Simulation summary

1. TaW2ZrSe6S2 in Pm: LDA density of states within about 0.4 eV of the Fermi level 0.516 states/eV per atom
2. TiTaSi4 (010) surface in Amm2, orthorhombic, film 3.6 angstroms in thickness: PBE mean distance to the nearest neighbour 2.474 Å, distance between the film's outermost nuclei 3.365 Å, shortest distance between two atoms 2.368 Å